Computed values

GaN(10-10) fully covered with Ga-NH2 and N-H groups (one NH2 per top Ga, one H per top N), surface N atom (bonded to 2 H, and to O of the adsorbate; donating an H bond to N; 1.8 Å above the adsorbate-free surface's top heavy atom) beside reacted O3 (split into H2NO (with NH2 from the slab, with no bond to the surface) and O2 (on Ga)), surface coverage 1.01 nm⁻²
functional: r2SCAN ΔSCF on r2SCAN+rVV10 geometries
remark: its lab check passed, but had no case like this; other products may be lower
initial-state contribution to the substrate-referenced nitrogen 1s binding-energy shift: 2.31 eV

Cu2O(111) (clean surface), N atom (bonded to 2 C, and to Cu of the surface) of intact adsorbed pyridine, surface coverage 0.81 nm⁻²
functional: r2SCAN ΔSCF on r2SCAN+rVV10 geometries
remark: not checked against measurements; another termination may be more stable; the surface is metastable, as it has a lower form; includes a rearrangement of the slab
initial-state part of the N 1s shift (relative to N bonded to 2 C in gaseous pyridine): 2.97 eV

adsorbate-free W(110), N atom (bonded to 2 C and Ti) of intact adsorbed Ti(NMe2)4, surface coverage 0.88 nm⁻²
functional: r2SCAN ΔSCF on r2SCAN+rVV10 geometries
remark: not checked against measurements; at best metastable, as a reacted form is lower
initial-state part of the N 1s shift (relative to N bonded to 2 C and Ti in gaseous Ti(NMe2)4, after adding the adsorbate-free surface's work function): 1.71 eV

Al0.25Ga0.75N/SiO2 heterostructure formed on the polar surfaces of Al0.25Ga0.75N, N atom (bonded to 1 Al at 1.87 Å and 3 Ga at 1.92 to 1.95 Å; 3.1 Å from the defect's centre; 3.9 Å into the Al0.25Ga0.75N from the interface at the metal face (0001) of Al0.25Ga0.75N) at a Ga dangling bond (backed by three N) with Si in place of the Ga (charge +1; spin moment 1 μB; 0.8 Å into the Al0.25Ga0.75N from the interface at the metal face (0001) of Al0.25Ga0.75N) in a stack
functional: PBEsol ΔSCF on HSE06 geometries
remark: atoms' shifts narrowly missed their lab check; one small model of the interface
initial-state term of ΔE_B(N 1s) relative to the same atom in the defect-free model: 0.45 eV
final-state (screening) contribution to the N 1s binding energy shift relative to the same atom in the defect-free structure: 0.01 eV

bare (0001) face of beta-Si3N4, N atom (bonded to C and W) of intact adsorbed W(NtBu)2(NMe2)2, surface coverage 0.67 nm⁻²
functional: r2SCAN ΔSCF on r2SCAN+rVV10 geometries
remark: its lab check passed, but had no case like this; the surface is metastable, as it has a lower form; partly dissociated, with a bond stretched by over 18%
initial-state contribution to the substrate-referenced nitrogen 1s binding-energy shift: 1.68 eV

GaN/Si3N4 heterostructure formed on the polar surfaces of GaN, N atom (bonded to 4 Ga at 1.94 to 1.99 Å; 3.1 Å from the defect's centre; 6.0 Å into the GaN from the interface at the N face (000-1) of GaN) at an N vacancy (charge 0; spin moment 1 μB; 6.0 Å into the GaN from the interface at the N face (000-1) of GaN) in a stack
functional: PBEsol ΔSCF on HSE06 geometries
remark: atoms' shifts narrowly missed their lab check; one small model of the interface
initial-state term of ΔE_B(N 1s) relative to the same atom in the defect-free model: 0.13 eV
final-state (screening) contribution to the N 1s binding energy shift relative to the same atom in the defect-free structure: -0.14 eV